DFT results

Na2SO3 (space group P-3), (0001) surface by r²SCAN (remark: on (0001), next to Na and O) -> barrier to splitting adsorbed H2 in r2SCAN 1.94 eV, barrier to splitting gaseous H2 in r2SCAN 1.874 eV, transition-state energy for splitting H2 in r2SCAN 1.87 eV
LaCuO3 (space group R-3c), (10-14) facet by r²SCAN (remark: on (10−14), next to La and O) -> barrier to splitting adsorbed H2 in r2SCAN 0.69 eV, barrier to splitting gaseous H2 in r2SCAN 0.6 eV, energy of H2's fragments side by side in r2SCAN 0.58 eV, transition-state energy for splitting H2 in r2SCAN 0.60 eV
RbNi2In9 (space group P6/mmm), (0001) surface by r²SCAN (remark: on the RbNi2In3 side of (0001), next to Ni) -> barrier to splitting adsorbed H2 in r2SCAN 0.07 eV, energy of H2's fragments side by side in r2SCAN -0.14 eV
YNiGe (space group Pnma), (101) surface by r²SCAN (remark: on (101), next to Ni and Y) -> barrier to splitting adsorbed H2 in r2SCAN 0.06 eV, energy of H2's fragments side by side in r2SCAN -1.13 eV, transition-state energy for splitting H2 in r2SCAN -0.11 eV
Ni4PdPt3 (space group P4mm), (001) facet by r²SCAN (remark: on the Pd side of (001), next to Pd) -> barrier to splitting adsorbed H2 in r2SCAN 0.10 eV, energy of H2's fragments side by side in r2SCAN -0.62 eV, transition-state energy for splitting H2 in r2SCAN -0.10 eV
Hf4N5 (space group I4/m), (001) facet by r²SCAN (remark: on (001), next to Hf and N) -> barrier to splitting adsorbed H2 in r2SCAN 0.48 eV, barrier to splitting gaseous H2 in r2SCAN 0.363 eV, energy of H2's fragments side by side in r2SCAN -0.13 eV, transition-state energy for splitting H2 in r2SCAN 0.36 eV
Cu2CdGeTe3Se (space group Cm), (010) facet by r²SCAN (remark: on (010), next to Cu) -> barrier to splitting adsorbed H2 in r2SCAN 0.66 eV, barrier to splitting gaseous H2 in r2SCAN 0.588 eV, transition-state energy for splitting H2 in r2SCAN 0.59 eV
Ba2Ti3O8 (space group C2/m), (31-1) facet by r²SCAN (remark: on (31−1), nearest to O) -> barrier to splitting adsorbed H2 in r2SCAN 0.90 eV, barrier to splitting gaseous H2 in r2SCAN 0.801 eV, transition-state energy for splitting H2 in r2SCAN 0.80 eV